## TiCuCoAl in P4mm
GGA-PBE results
atomic volume: 13.1 Å³/atom

## InAl2N3 in I-4m2
B3LYP results
calculated smallest direct gap: 3.453 eV